DFT results

PBEsol gives Bi2FeAlO6 (bismuth iron aluminum oxide) (P4/mmm, #123) (pressure: 3 GPa) a density of states within about 0.2 eV of the Fermi level of 0.298 states/eV per atom and a spin polarisation near the Fermi level of -58.82 %.
PBE+D3(BJ) predicts that AuTe2Cl (Cmcm, #63) (uniaxially strained by +1% along [100]) (remark: doubtful) has a density of states within about 0.2 eV of the Fermi level of 0.123 states/eV per atom.
AM05 predicts that B2 cobalt monoaluminide (Pm-3m, #221) (pressure: 15 GPa) has a density of states within about 0.2 eV of the Fermi level of 0.385 states/eV per atom and a mean Fermi velocity of 3.405 10⁵ m/s.
PBE gives LaAu2Si2 (lanthanum gold silicide) (I4/mmm, #139) a density of states within about 0.2 eV of the Fermi level of 0.279 states/eV per atom, a Drude plasma energy (mean over directions) of 4.778 eV, a Drude plasma energy (in the basal plane) of 4.724 eV, a Drude plasma energy (along c) of 4.883 eV, a resistivity times mean free path, ρλ (mean over directions) of 17.22 10⁻¹⁶ Ω m² and a resistivity times mean free path, ρλ (in the basal plane) of 18.29 10⁻¹⁶ Ω m².